DFT results

formula & space group & theory & result \\
\hline
RbLi2BiCl6 & R-3 & GGA-PBEsol & bulk modulus B$_0$ 15 GPa \\
VTi$_3$C$_2$P$_2$ & No. 164 & PBEsol+DMFT & largest persistent d-electron local moment in the paramagnet 0.154 μB; instantaneous d-shell moment (maximum over sites) 1.786 μB; m*/m$_{band}$ 1.127 \\